Simulation summary

Crystal & Space group & Case & Method & Remark & Result \\
\hline
polar Pca2₁ HfO2 with cation-site fractions of 6.25% Y and 6.25% Nb & - & single-domain (001) epitaxial film at -2% in-plane biaxial strain, single Hf28Y2Nb2O64 SQS, 1 ∥ long axis, 3 ∥ polarization defined relative to the fluorite phase & r2SCAN+rVV10 & not checked against measurements & effective thin-film piezoelectric coefficient d33,f (substrate-clamped, along the surface normal) -1.96 pm/V \\
layer of atomic H on the Ru(0001) surface & - & 10.5 H/nm² & rev-vdW-DF2 & this method missed its lab check on pure metals; metastable, as a structure with another adatom moved lies lower & mean adsorption energy per H atom (H taken from gaseous ½ H2, negative if exothermic) -0.55 eV \\
Si & - & substitutional Mn dopant (Mn_{Si}), lowest formation energy configuration for each q & DFT-r2SCAN & - & minimum eigenvalue of the elastic dipole tensor P(q = -1), electron chemical potential at the VBM (positive for a defect that expands the host) -2.6 eV; intermediate principal value of the elastic dipole tensor (positive = expansive) for charge state -1, Fermi level at the VBM 4.5 eV; highest principal component of the elastic dipole tensor, P_max (charge state -1, Fermi level at the valence band maximum, positive for expansion of the host) 4.5 eV \\
gaseous BiMe3⁺ & - & doublet, cation of: trimethylbismuth & ωB97X-D3(BJ) & - & r(Bi-C) (center to ligand) 2.200 Å; C–Bi–C valence angle 107 deg \\
ordered Hf0.5Zr0.5O2 & Pc, no. 7 & Ga–H defect pair (Ga_{Hf}–H_{i}), polar orthorhombic phase, Hf and Zr in alternate (001) planes, charge 0, C1 symmetry, local vibrational mode: the highest of 2, mainly a stretch of O-H & DFT-r2SCAN & - & harmonic frequency 3462 1/cm; ω_harm (defect H → D) 2518 1/cm; ω_harm (¹⁶O→¹⁸O, one O at 0.98 Å from defect H) 3452 1/cm \\
α-quartz SiO2 & P3221 & interstitial Fe, net spin 4 μB at charge +2 and 3 μB at charge +1 & DFT-HSE06 & one vibration describes it poorly; such values missed their lab check & dimensionless Huang–Rhys coupling constant S for the defect relaxing in charge state +2 from its charge +1 geometry 48; effective phonon energy ħΩ in charge state +2, along the +2/+1 configuration coordinate 15 meV; dimensionless Huang–Rhys coupling constant S for the defect relaxing in charge state +1 from its charge +2 geometry 65; effective phonon energy ħΩ in charge state +1, along the +2/+1 configuration coordinate 14 meV; full width at half maximum of the emission band at 0 K for electron capture at charge +2 0.52 eV \\
acetic acid adsorbed on hydroxylated monoclinic HfO2(-111), with 2.3 terminal OH and 2.3 bridging OH per nm² & - & coverage 0.76 per nm², reacted: split into C2H3O2 (on Hf) and H (on O), 1 O-H bond opened & ωB97M-V//r2SCAN+rVV10 & not checked against measurements; other products may be lower & reactive chemisorption energy, gas-phase reference (negative = exothermic) -2.57 eV \\
GaInO4Zn & P2/m, no. 10 & vacancy–H defect pair (V_{O}–H_{i}), ordered-cation cell, O site, neighbours 1 Ga + 3 In, d_avg = 2.15 Å, M = 0 μB (q = +3), M = 1 μB (q = +2), metastable at q = +2 & HISS + one-dimensional multiphonon theory with HSE06 coupling & one charge is never the lowest (negative U); the pair isn't bound at some charges; an unsure charge correction; from an extrapolated curve; near or past the s-wave limit, so it only shows fast capture; such values missed their lab check badly, and real capture can be far faster & electron trapping cross-section at 300 K, direct multiphonon mechanism, trap charge +3 before capture 1.1e-11 cm² \\
wurtzite Ga0.75Sc0.25N containing 50 at.% aluminum relative to total cations & - & fully relaxed, single Al24Sc12Ga12N48 SQS & r2SCAN+rVV10 & - & effective coordination number (ECN) of Al 4.0; mean bond distance of Al to its bonded neighbours 1.902 Å; effective coordination number (ECN) of Ga 4.0; mean bond distance of Ga to its bonded neighbours 1.955 Å; effective coordination number (ECN) of Sc 4.0; mean bond distance of Sc to its bonded neighbours 2.074 Å \\
conversion of Al(iPr2AMD)(CH3)2* to Al(CH3)2* and iPr2AMD* on CoAl(110) with both Al and Co in the terminating layer & - & iPr-amd: N,N'-diisopropylacetamidinate & harmonic transition-state theory on RPBE//rev-vdW-DF2 & the reactant is unbound in this method, so this means little & lg(k_fwd/s⁻¹) at 200 °C 13.0; lg(k_fwd/s⁻¹) at 300 °C 13.1; lg(k_fwd/s⁻¹) at 400 °C 13.1 \\
CO⁺ + RuF + 2e⁻ fragmentation channel of gas-phase RuF(CO) under electron impact & - & - & ωB97M-V//ωB97X-D3(BJ) & not checked against measurements & Eth (thermochemical, 0 K) 15.89 eV \\
the aqueous cleavage of the Si-Si bond of Si(SiH3)2(OH)-SiH3 (a cluster model of silicon) by F⁻ & - & 2 further explicit waters, etchant at 1 mol/L, associative path & B3LYP-D4/C-PCM & this method missed its lab check & free energy difference at 25 °C between the two points that fix the ωB97M-V barrier (upper minus lower) 72.4 kJ mol⁻¹ \\